Task: estimate the rev-vdW-DF2//r²SCAN+rVV10 result for bis(cyclopentadienyl)dihydridomolybdenum adsorbed on clean Ru(0001) (1.01 nm² supercell) (remark: this method missed its lab check on desorption; crowded by its periodic images; the adsorbed molecule has a nearly broken bond).
Answer: adsorption energy of the intact molecule, negative when bound -3.81 eV

Task: estimate the r²SCAN+rVV10 result for the reaction Ga(CH3)3(g) → Ga(CH3)2* + CH3* (dissociative adsorption; Ga(CH3)2 goes to the Ge atom and CH3 to the Si atom) at neighbouring atoms of two dimers in one row (bare Si and bare Ge) on otherwise H-terminated Si(001)-(2×1) (2.36 nm² surface cell).
Answer: Ga-Ge bond length of the newly formed bond in the product 2.44 angstrom and C-Si bond length of the newly formed bond in the product 1.89 angstrom

Task: estimate the detailed balance with unit sticking on r²SCAN+rVV10//rev-vdW-DF2 result for adsorbed SiHF3 on the Ru/Si-terminated (110) surface of CsCl-type RuSi (remark: the same calculation in rev-vdW-DF2 missed its lab check on binding energies; a pose with a barely broken bond is lower; some starts fell apart, so it may be short-lived).
Answer: log10 of the desorption rate constant in s⁻¹ at 200 °C 12.8, log10 of the desorption rate constant in s⁻¹ at 300 °C 13.1 and log10 of the desorption rate constant in s⁻¹ at 400 °C 13.3

Task: estimate the rev-vdW-DF2 result for Sc(CH3CH(CH2)CH3)Cl2 on the mixed Al/Sc termination of Al3Sc(111).
Answer: adsorbate net charge from Bader charge analysis -0.53 e, work-function difference between the surface with and without the adsorbate, one adsorbate per 1.16 nm² -0.21 eV and highest harmonic vibrational frequency of the adsorbate 3014 cm⁻¹